First-principles data

DD-r²SCAN predicts that F on O's site next to F on O's site in cubic Sc2O3 in Ia-3 (in its lowest form at each charge) (remark: not checked against measurements) has a lowest eigenvalue of the elastic dipole tensor in charge state 0 (positive for lattice expansion) of 3.4 eV, a median of the three elastic dipole tensor eigenvalues for the defect with charge 0 (positive when the crystal tends to expand) of 4.8 eV and a maximum eigenvalue of the elastic dipole tensor Pij for q = 0 (positive = expansive) of 9.5 eV.

DFT-r2SCAN gives a nearest-neighbor B_Si–F_O pair in HfO4Si in I4_1/amd (lowest-energy configuration for each charge state) (remark: not checked against measurements) a lowest eigenvalue of the elastic dipole tensor in charge state 0 (positive for lattice expansion) of -11.1 eV, a median of the three elastic dipole tensor eigenvalues for the defect with charge 0 (positive when the crystal tends to expand) of -8.2 eV and a maximum eigenvalue of the elastic dipole tensor Pij for q = 0 (positive = expansive) of 0.3 eV.